YbAu2Si2, (100) film, about 11 Å thick, with Pt for the outermost Au / DFT (r2SCAN) (remark: doubtful) / density of electronic states g(E) within roughly 0.2 eV on either side of the Fermi level 0.371 states/eV per atom